First-principles data

Calculations on an In atom (bonded to 6 O; to 5 O without the defect; 2.84 Å from the defect) at an O vacancy (charge +2; the missing O was bonded to 2 In and 2 Zn; nearest metals Zn at 2.2 Å, Zn at 2.2 Å, Ga at 2.7 Å, In at 2.8 Å and In at 2.9 Å) in non-crystalline In–Ga–Zn oxide with [In]:[Ga]:[Zn] = 1:1:4 with r2SCAN (remark: such values missed their lab check, which had only other elements; a learned potential made the glass) yield a ¹¹⁵In quadrupolar coupling constant C_Q of 283 MHz and a quadrupolar asymmetry of 0.88. Calculations on an In atom (bonded to 4 O at 2.02 to 2.13 Å) in In2O3 (amorphous) (defect-free, melt-quenched sample 6) with r2SCAN (remark: such values missed their lab check, which had only other elements; a learned potential made the glass) yield a ¹¹⁵In quadrupolar coupling constant C_Q of 176 MHz and a quadrupolar asymmetry of 0.55. With r2SCAN, we obtain for an In atom (bonded to 6 O at 2.05 to 2.51 Å) in amorphous indium-gallium oxide (1:2 In:Ga) (defect-free, melt-quenched sample 3) (remark: such values missed their lab check, which had only other elements; a learned potential made the glass) a ¹¹⁵In quadrupolar coupling constant C_Q of 343 MHz and a quadrupolar asymmetry of 0.16. Calculations on an In atom (neighbours O at 2.09, 2.15, 2.18, 2.23 and 2.55 Å; H at 1.82 Å; nearest metal Zn at 2.80 Å; 1.82 Å from the defect) at an O vacancy with one H 3.4 Å away (charge -1; as H on metal; the missing O was bonded to 3 In and 1 Zn; the metals nearest to the vacant site are Zn at 1.6 Å, In at 1.9 Å, In at 1.9 Å, In at 2.8 Å and In at 3.4 Å) in amorphous indium-zinc oxide (1:1 In:Zn) with r2SCAN (remark: such values missed their lab check, which had only other elements; a learned potential made the glass; it may ionize in a larger cell; metals trap two of the electrons, and in HSE06 such forms are almost never as stable as charge +1) yield a ¹¹⁵In quadrupolar coupling constant C_Q of -225 MHz and a quadrupolar asymmetry of 0.60. Calculations on an In atom (neighbours O at 2.10, 2.17, 2.18, 2.20, 2.33 and 2.49 Å; nearest metal Zn at 3.01 Å; 2.93 Å from the defect) at interstitial H (charge +1; as a hydroxyl; nearest metals Zn at 2.5 Å, In at 2.8 Å, In at 2.9 Å, In at 3.0 Å and In at 3.0 Å) in non-crystalline In–Ga–Zn oxide with [In]:[Ga]:[Zn] = 10:1:1 with LAK on r2SCAN geometries (remark: such values missed their lab check, which had only other elements; a learned potential made the glass; the structure isn't a minimum in HSE06; includes a lasting rearrangement of the glass) yield a ¹¹⁵In quadrupolar coupling constant C_Q of 129 MHz and a quadrupolar asymmetry of 0.67. With HSE06 on r2SCAN geometries, we obtain for an In atom (bonded to 6 O; 2.16 Å from the defect) at an O vacancy with one H 4.1 Å away (charge +1; as H on metal; the missing O was bonded to 4 In; the metals nearest to the vacant site are In at 2.2 Å, In at 2.3 Å, In at 2.5 Å, In at 2.7 Å and Zn at 2.9 Å) in amorphous In-Zn oxide (In:Zn = 5:1) (remark: such values missed their lab check, which had only other elements; a learned potential made the glass) a ¹¹⁵In quadrupolar coupling constant C_Q of -331 MHz. With LAK on r2SCAN geometries, we obtain for an In atom (bonded to 5 O and 1 H; to 6 O without the defect; 1.87 Å from the defect) at an O vacancy holding one H (charge +1; as H on metal; the missing O was bonded to 3 In; nearest metals In at 1.7 Å, In at 2.0 Å, In at 3.3 Å, Zn at 3.5 Å and In at 3.6 Å) in amorphous In-Zn oxide (In:Zn = 2:1) (remark: such values missed their lab check, which had only other elements; a learned potential made the glass; includes a lasting rearrangement of the glass) a ¹¹⁵In quadrupolar coupling constant C_Q of -65 MHz. With HSE06 on r2SCAN geometries, we obtain for an In atom (bonded to 6 O; 3.75 Å from the defect) at an O vacancy holding two H (charge 0; as two H on metals; the missing O was bonded to 2 In, 1 Ga and 1 Zn; nearest metals In at 2.0 Å, In at 2.2 Å, Ga at 2.3 Å, Zn at 2.8 Å and Ga at 3.3 Å) in non-crystalline In–Ga–Zn oxide with [In]:[Ga]:[Zn] = 3:1:2 (remark: such values missed their lab check, which had only other elements; a learned potential made the glass; includes a lasting rearrangement of the glass) a ¹¹⁵In quadrupolar coupling constant C_Q of 374 MHz. Calculations on an In atom (bonded to 6 O; 2.88 Å from the defect) at an O vacancy holding two H (charge +2; as one H on metal and a hydroxyl; the missing O was bonded to 2 In and 2 Zn; nearest metals In at 1.9 Å, Zn at 2.1 Å, Zn at 2.2 Å, In at 2.6 Å and Zn at 3.7 Å) in non-crystalline In–Ga–Zn oxide with [In]:[Ga]:[Zn] = 5:1:3 with HSE06 on r2SCAN geometries (remark: such values missed their lab check, which had only other elements; a learned potential made the glass; the sign means little, as η is near 1) yield a ¹¹⁵In quadrupolar coupling constant C_Q of -176 MHz. With LAK on r2SCAN geometries, we obtain for an In atom (bonded to 6 O; 3.65 Å from the defect) at an O vacancy holding one H (charge +1; as H on metal; the missing O was bonded to 2 In and 2 Ga; nearest metals Ga at 1.8 Å, Ga at 2.6 Å, In at 2.7 Å, Ga at 3.5 Å and Ga at 3.5 Å) in amorphous indium-gallium oxide (2:1 In:Ga) (remark: such values missed their lab check, which had only other elements; a learned potential made the glass; includes a lasting rearrangement of the glass) a ¹¹⁵In quadrupolar coupling constant C_Q of -160 MHz. With r2SCAN, we obtain for an In atom (bonded to 4 O; 3.21 Å from the defect) at interstitial H (charge +1; as a hydroxyl; nearest metals Ga at 2.3 Å, Ga at 2.5 Å, Ga at 2.7 Å, In at 2.9 Å and In at 3.1 Å) in amorphous indium-gallium oxide (1:5 In:Ga) (remark: such values missed their lab check, which had only other elements; a learned potential made the glass) a ¹¹⁵In quadrupolar coupling constant C_Q of -363 MHz and a quadrupolar asymmetry of 0.61. With LAK on r2SCAN geometries, we obtain for an In atom (bonded to 5 O; to 6 O without the defect; 2.70 Å from the defect) at an O vacancy (charge +2; the missing O was bonded to 3 In and 1 Ga; nearest metals In at 2.4 Å, In at 2.5 Å, Ga at 2.7 Å, In at 2.7 Å and Ga at 3.2 Å) in amorphous indium-gallium oxide (1:1 In:Ga) (remark: such values missed their lab check, which had only other elements; a learned potential made the glass; the structure isn't a minimum in HSE06) a ¹¹⁵In quadrupolar coupling constant C_Q of -118 MHz.